Computed values

Within linear response in r²SCAN, CaNiBN [P4/nmm] (spin-orbit: if heavy) is found to have a λ of 0.37.

Within DFT (r2SCAN), NbVZn4Ga2 [P4/mmm] is found to have a density ρ of 7.88 g/cm3, an energy above the lowest-energy combination of other phases of 8 meV atom⁻¹, an energy of cohesion of 3.07 eV per atom and a D(E_F) of 0.25 per eV per atom.

Within r²SCAN+rVV10, NaGaSnP2 [P6_3mc] (temperature: 300) is found to have a κ_L,c(300 K) from DFT (r2SCAN) + phonon BTE of 1.63 W/mK.

K7WMo7O24 [R3m] was studied in DFT (r2SCAN), where its reflectance difference between polarizations at 633 nm equals 0 points, its mean imaginary relative permittivity ε″ due to interband transitions in the 800–2500 nm range equals 1.4, its spectrally averaged (700–1350 nm) volume-normalised absorption of a small nanosphere in water equals 43.2 μm² per μm³ and its spectrally averaged (400–700 nm) volume-normalised absorption of a small nanosphere in water equals 8.4 μm² per μm³.

Within r²SCAN with independent particles and G0W0's gap, at long wavelengths, Ta2O3Cl3 [Amm2] (gap: G0W0, wavelength: 428, thickness: 500) is found to have a long-wavelength refractive index (IPA) of 1.88 and a Δn(ω→0) in the IPA of 0.171.

Within r²SCAN+rVV10, from the optical spectrum, Sn2SbO6 [P4_2/mnm] is found to have a plasma frequency of the Drude term of 2.68 eV.

Within r²SCAN+rVV10, Sc3Au3Sb4 [I-43d] is found to have a volume per atom of 22.1 Å^3/atom.

Within G0W0 with spin-orbit coupling, BeMoO4 (beryllium molybdate) [P3_121] is found to have a calculated VBM–CBM gap of 6.94 eV.

ZnAlGeN3 [C222_1] (temperature: 300) was studied in hybrid DFT (HSE06), where its phonon thermal conductivity along c at 300 K from Boltzmann transport calculations with the HSE06 hybrid functional equals 66.62 W/mK.

Within DFT (r2SCAN), LiAlW2Si3N8 [P6_3/mmc] is found to have a lattice contribution to the thermal conductivity along a at 300 K (Boltzmann transport, r2SCAN functional) of 97.76 W/mK, a lattice contribution to the thermal conductivity along b at 300 K (Boltzmann transport, r2SCAN meta-GGA) of 97.76 W/mK, a κ_L,c(300 K) from DFT (r2SCAN) + phonon BTE of 5.85 W/mK, a phonon mean-free-path at a normalised accumulated thermal conductivity of 0.5 at 300 K (Peierls–Boltzmann equation, r²SCAN) of 246.3 nm, a lattice contribution to the thermal conductivity at 300 K (directional average, single isotope per element, r2SCAN + BTE) of 72.64 W/mK and a four-phonon scattering fraction for heat-carrying modes at 300 K from the Boltzmann transport equation with r2SCAN of 3.7 %.

the (01-12) IrPtSb3 surface [R-3] was studied in DFT (r2SCAN), where its surface energy σ equals 0.75 J m⁻².

Within r²SCAN+rVV10, the (001) PtTe8 surface [Fmmm] is found to have a surface energy σ of 0.23 J m⁻².